Calculated properties

* bare (010) surface of NiSi (space group Pnma, b < a and b < c), Zn atom (in CH3Zn; bonded to C, and to 2 Si and 2 Ni of the surface) of reacted ZnMe2 (split into CH3Zn (on Ni and Si) and CH3 (on Si)), 0.89 nm⁻² coverage: PBEsol ΔSCF on r2SCAN+rVV10 geometries (remark: not checked against measurements; the thin slab distorts; the surface is metastable, as it has a lower form; other products may be lower) core-level Zn 2p3/2 binding-energy shift (relative to Zn bonded to 2 C in gaseous ZnMe2, after adding the adsorbate-free surface's work function) -2.64 eV
* Ge(GeH₃)₂(OH)–SiH₃ + H2O (aqueous Ge–Si cleavage, SiGe cluster model), direct pathway with no adduct intermediate, in pure water, 3 extra water molecules treated explicitly: ωB97M-V/SMD//B3LYP-D4 (remark: this method missed its lab check) Gibbs energy of the reactant complex relative to the separated reactants (25 °C) 15.6 kJ/mol, Gibbs energy of the transition state relative to the separated reactants (Ge-O forms, Ge-Si breaks and H transfer, 25 °C) 167.1 kJ/mol, Gibbs energy of the product complex relative to the separated reactants (25 °C) -2.7 kJ/mol
* low-density amorphous structure of InGaZnO₄ at 5.53 grams per cubic centimetre, Zn atom (bonded to 3 O and 1 H; to 4 O without the defect; 1.78 Å from the defect) at an O vacancy holding one H (charge -1; as H on metal; the missing O was bonded to 2 In, 1 Ga and 1 Zn; nearest metals Zn at 1.9 Å, Ga at 2.0 Å, In at 2.6 Å, In at 2.8 Å and Ga at 3.2 Å): LAK on r2SCAN geometries (remark: such values missed their lab check; a learned potential made the glass; metals trap two of the electrons, and in HSE06 such forms are almost never as stable as charge +1) quadrupole coupling C_Q of ⁶⁷Zn -24.3 MHz
* reaction RuHCl₂(g) + e⁻ → RuHCl⁺(g) + Cl⁻(g) + e⁻: ωB97M-V//ωB97X-D3(BJ) (remark: not checked against measurements) thermochemical threshold energy at 0 K 8.70 eV
* gaseous WCl5(OMe2)⁺, singlet, cation of: pentachloro(dimethyl ether)tungsten: ωB97X-D3(BJ) shortest W-Cl distance (center to ligand) 2.182 Å, longest W-Cl distance (center to ligand) 2.251 Å, W-O distance 2.212 Å, smallest Cl-W-Cl angle 89 degrees, largest Cl-W-Cl angle 167 degrees, smallest Cl-W-O angle 83 degrees
* an antiparallel bilayer of boron phosphide on WS2 sliding from AbA Ba to AbA Cb stacking, sites lettered from the bottom, anions in capitals, strained to a common lattice: LDA (remark: not checked against measurements) peak interlayer shear stress (out of AbA Cb stacking) 654 MPa
* the aqueous cleavage of the Si-N bond of Si(NH2)(OH)2-N(SiH3)2 (a cluster model of silicon nitride) by HF2⁻, 3 further explicit waters, etchant at 1 mol/L, associative path: ωB97M-V/C-PCM//B3LYP-D4 (remark: this method missed its lab check; probably overstates the barrier, as another protonated group would leave first; ωB97M-V's Si-N barriers are far below those from measured etch rates) Gibbs energy barrier at 25 °C (largest rise from the reactants or any minimum reached first) 62.5 kJ/mol, log10 of the Eyring rate per bond in s⁻¹ (25 °C, 1 mol/L of etchant) 1.8
* Si0.5Ge0.5(100), with OH on each dimer's Si and H on its Ge, on alternate sides of the row, etch step (*Ge)(*GeH)(*Si)Si(OH) + HF(g) + HF(g) → (*Ge)(*GeH)SiF(OH) + *SiH + HF(g) (HF breaking the Si-Si back bond, with a second HF as the proton's relay), at the Si that starts bonded to O at 1.66, Si at 2.36, Ge at 2.40 and Ge at 2.47 Å, whose 2.36 Å bond breaks, 1.22 nm² cell: RPBE//r2SCAN+rVV10 (remark: r2SCAN+rVV10 missed its lab check on barriers; one random arrangement of the alloy) activation barrier (from the adsorbed state) 1.61 eV, transition-state energy (relative to the separated reactants) 0.91 eV, reverse barrier (from the adsorbed products) 1.55 eV
* HfO₂:Ca (6.25 cat%) in the monoclinic P21/c phase with compensating V_O on 3.12% of sites, Hf₃₀Ca₂O₆₂ SQS supercell, one configuration, matched to the polar phase's (001) plane at 0% biaxial strain, own lowest-energy orientation: r2SCAN+rVV10 monoclinic angle 98.4 degrees, volume per cation site 34.38 Å³, mean in-plane stress (positive if tensile) -1.0 GPa
* isolated Ge⁰–Au⁰ atom pair, lowest state found, classical two-body scattering using the repulsive portion of V(R), COM collision energy: scalar-relativistic r2SCAN (remark: not checked against measurements) momentum-transfer cross section (at 100 eV) 4.73 Å², momentum-transfer cross section (at 300 eV) 3.12 Å², momentum-transfer cross section (at 1000 eV) 1.76 Å², momentum-transfer cross section (at 3000 eV) 0.978 Å²
* a 5-layer stack of WSe2 in AbA CaC AcA BaB AbA stacking, sites lettered from the bottom, anions in capitals: r2SCAN+rVV10 (remark: not checked against measurements) mean electrostatic potential at layer 2's atoms minus layer 1's (from the bottom) 53.8 mV, electron transfer upward from layer 1 to layer 2 -1.49 ×10¹² cm⁻², mean electrostatic potential at layer 3's atoms minus layer 2's (from the bottom) 1.3 mV, electron transfer upward from layer 2 to layer 3 0.03 ×10¹² cm⁻², mean electrostatic potential at layer 4's atoms minus layer 3's (from the bottom) 47.2 mV, electron transfer upward from layer 3 to layer 4 -1.44 ×10¹² cm⁻²
* ScCl₃_ad on the mixed Al–Sc termination of Al₃Sc(111) already covered by Sc adatoms at an areal density of 10.3 nm⁻², cell cross-section 1.16 nm^2: r2SCAN+rVV10//rev-vdW-DF2 (remark: the same calculation in rev-vdW-DF2 missed its lab check on clean surfaces; may include the slab's own magnetism; it may split as it lands) adsorption energy (negative if bound) -4.51 eV, change in adsorption energy from the clean surface (positive if weaker) -1.39 eV